Calculated properties

r2SCAN+rVV10 run on tetraindium tritelluride [#58] finished: u_rms(In) along a at 298 K = 0.146 Å, u_rms(In) along b at 298 K = 0.145 Å, rms displacement of In along c at 298 K = 0.151 Å, u_rms(Te) along a at 298 K = 0.132 Å, u_rms(Te) along b at 298 K = 0.132 Å, rms displacement of Te along c at 298 K = 0.112 Å
DFT (r2SCAN) run on BaPdTeO6 [P312] finished: rms displacement of O along c at 298 K = 0.098 Å, rms displacement of O perpendicular to c at 298 K = 0.090 Å
r2SCAN+rVV10 run on tantalum triselenide [#11] finished: u_rms(Ta) along a at 298 K = 0.079 Å, u_rms(Ta) along b at 298 K = 0.069 Å, rms displacement of Ta along c at 298 K = 0.077 Å, u_rms(Se) along a at 298 K = 0.088 Å, u_rms(Se) along b at 298 K = 0.079 Å, rms displacement of Se along c at 298 K = 0.089 Å
DFT (r2SCAN) run on Ca5Al2P6 [Pbam] finished: u_rms(Ca) along a at 298 K = 0.090 Å, u_rms(Ca) along b at 298 K = 0.093 Å, rms displacement of Ca along c at 298 K = 0.096 Å, u_rms(Al) along a at 298 K = 0.088 Å, u_rms(Al) along b at 298 K = 0.089 Å, rms displacement of Al along c at 298 K = 0.081 Å
DFT (r2SCAN) run on adamite (Zn₂(AsO₄)(OH)) finished: u_rms(Zn) along a at 298 K = 0.113 Å, u_rms(Zn) along b at 298 K = 0.095 Å, rms displacement of Zn along c at 298 K = 0.084 Å, u_rms(H) along a at 298 K = 0.129 Å, u_rms(H) along b at 298 K = 0.162 Å, rms displacement of H along c at 298 K = 0.210 Å
DFT (r2SCAN) run on HfTi₅N₅ [#12] finished: u_rms(Hf) along a at 298 K = 0.047 Å, u_rms(Hf) along b at 298 K = 0.047 Å, rms displacement of Hf along c at 298 K = 0.049 Å, u_rms(Ti) along a at 298 K = 0.057 Å, u_rms(Ti) along b at 298 K = 0.060 Å, rms displacement of Ti along c at 298 K = 0.056 Å
DFT (r2SCAN) run on Ta₂Ni₃S₈ [#55] finished: u_rms(S) along a at 298 K = 0.086 Å, u_rms(S) along b at 298 K = 0.084 Å, rms displacement of S along c at 298 K = 0.081 Å
DFT (r2SCAN) run on CeTi2O6 [C2/c] finished: u_rms(O) along a at 298 K = 0.084 Å, u_rms(O) along b at 298 K = 0.083 Å, rms displacement of O along c at 298 K = 0.080 Å